Task: estimate the GFN1-xTB (tight binding) result for hexagonal SnSi4C7 (P-6, no. 174).
Answer: calculated E_gap 0.71 eV